Crystal  Symmetry  Case  Functional  Remark  Direction-averaged hole mass mh (harmonic mean) [m_0]
trigonal ZrSSe  P3m1  nanosheet, 1 layer  PBE+D3(BJ)  -  0.203
In2BrI  Amm2  sheet, 2 layers  DFT (LDA)  -  0.156
cubic BaSrZrTiO₆  F-43m  -  PBE+U  doubtful  1.239
monoclinic La₂ScInO₆  P2₁/c  -  DFT-PBE  -  1.281
monoclinic Bi₂InSbS₂Te₄  Pm  nanosheet, 3 layers  PBE+D3(BJ)  -  0.342
rhombohedral zirconium nitride chloride (ZrNCl)  R-3m  -  vdW-DF-cx  -  0.987
monoclinic SnSi₃O₈  P2  -  DFT-PBEsol  doubtful  1.377
orthorhombic MoWSeTe₃  Pmm2  -  LDA+SOC  -  0.661